We ran DFT (r2SCAN) on MoNb2CN2 [I4/mmm] and found that its density of states within about 0.2 eV of the Fermi energy is 0.514 states/eV per atom, its Drude plasma energy ħω_p averaged over directions is 7.622 eV, its intraband plasma frequency ωp (E ∥ ab) is 8.664 eV, its intraband plasma frequency ωp (E ∥ c) is 4.918 eV, its ρ0λ averaged over transport directions is 5.933 10⁻¹⁶ Ω m² and its resistivity–mean free path product in the basal plane is 4.808 10⁻¹⁶ Ω m². When HfTiAu2 [P4mm] is calculated with optB88-vdW, the density of states within about 0.2 eV of the Fermi energy is 0.531 states/eV per atom and the mean Fermi speed is 4.328 10⁵ m/s.